a Fe(100)/tetragonal GeO2(100) junction was studied in r²SCAN+rVV10 (remark: this method failed a lab check: work of separation), where its work of separation per unit area equals 2.36 J m-2. Within r²SCAN+rVV10, Fm-3m CaF2(111) on C2/m MnPS3(001) is found to have a work of separation per unit area of 0.225 J m-2, a shortest distance across the interface of 3.01 Å and an interfacial dipole of 0.0797 eV. Fm-3m Ar(100) on Fm-3m NaF(100) was studied in r²SCAN+rVV10, where its work of separation per unit area equals 0.131 J m-2, its shortest distance across the interface equals 3.34 Å and its interfacial dipole equals -0.105 eV. a Ge(110)/ScAl3N4(010) [wurtzite (11-20)] junction was studied in r²SCAN+rVV10, where its work of separation per unit area equals 1.47 J m-2, its shortest distance across the interface equals 1.92 Å and its interfacial dipole equals 1.68 eV. Within r²SCAN+rVV10, Fm-3m Au(110) on I-42d CuGaTe2(110) (remark: this method failed a lab check: work of separation) is found to have a work of separation per unit area of 1.21 J m-2. a NaBr(100)/GaGeTe(0001) junction was studied in r²SCAN+rVV10, where its work of separation per unit area equals 0.180 J m-2, its shortest distance across the interface equals 3.73 Å and its interfacial dipole equals 0.0726 eV. a NaBr(100)/CsGeI3(11-20) junction, coincidence cell 2 was studied in r²SCAN+rVV10, where its work of separation per unit area equals 0.126 J m-2, its shortest distance across the interface equals 3.13 Å and its interfacial dipole equals 0.121 eV. Within r²SCAN+rVV10, Pm-3m KMgF3(100) on I-42m Cu2WS4(001) is found to have a work of separation per unit area of 0.295 J m-2, a shortest distance across the interface of 2.92 Å and an interfacial dipole of 0.471 eV. a LiCl(100)/SrSe(100) junction was studied in r²SCAN+rVV10, where its work of separation per unit area equals 0.304 J m-2, its shortest distance across the interface equals 2.56 Å and its interfacial dipole equals -0.138 eV. a monoclinic Ga2O3(100)/cubic CdS(100) junction was studied in r²SCAN+rVV10, where its work of separation per unit area equals 0.545 J m-2, its shortest distance across the interface equals 2.35 Å and its interfacial dipole equals 0.0990 eV. a Cs(110)/LiZn(110) junction, coincidence cell 3 was studied in r²SCAN+rVV10, where its work of separation per unit area equals 0.638 J m-2, its shortest distance across the interface equals 3.34 Å and its work function difference (film minus the substrate) equals -1.69 eV. Within r²SCAN+rVV10, a MgI2(01-11)/Si3Ge(112) [diamond structure (110)] junction is found to have a work of separation per unit area of 0.557 J m-2, a shortest distance across the interface of 2.56 Å and an interfacial dipole of 0.0677 eV. an Y2C(0001)/Ta4AlC3(0001) junction was studied in r²SCAN+rVV10, where its work of separation per unit area equals 2.96 J m-2, its shortest distance across the interface equals 3.03 Å and its work function difference (film minus the substrate) equals -0.402 eV. an In(110)/ZnP2(001) junction was studied in r²SCAN+rVV10 (remark: this method failed a lab check: work of separation), where its work of separation per unit area equals 0.742 J m-2. a LiCl(100)/LaBO3(101) junction was studied in r²SCAN+rVV10, where its work of separation per unit area equals 0.520 J m-2, its shortest distance across the interface equals 1.88 Å and its interfacial dipole equals 0.821 eV. Within r²SCAN+rVV10, a LaSeF(10-10)/cubic ZnS(110) junction is found to have a work of separation per unit area of 0.474 J m-2, a shortest distance across the interface of 1.95 Å and an interfacial dipole of -0.883 eV.